DFT results

HSE06+D3 predicts that monoclinic hafnium trisulfide (HfS$_3$) (P2$_1$/m) (+4.5% [010] uniaxial strain) has a d$_{max}$ from Hf to its first coordination shell of 2.685 Å and a mean strain normal to the load axis of -1.077 %.

r2SCAN meta-GGA predicts that BaCu2HfS4 (I222) (+2.4% uniaxial strain along [100]) has a d$_{max}$ from Hf to its first coordination shell of 2.408 Å and a mean strain normal to the load axis of -0.831 %.

r2SCAN meta-GGA predicts that ferroelectric orthorhombic hafnia (at 10 GPa) has a d$_{max}$ from Hf to its first coordination shell of 2.184 Å and a ΔV/V of -3.909 %.

r2SCAN meta-GGA gives ZrSi2-type hafnium digermanide (+0.75% (001) biaxial strain) a d$_{max}$ from Hf to its first coordination shell of 3.154 Å and a (001) out-of-plane strain of -0.513 %.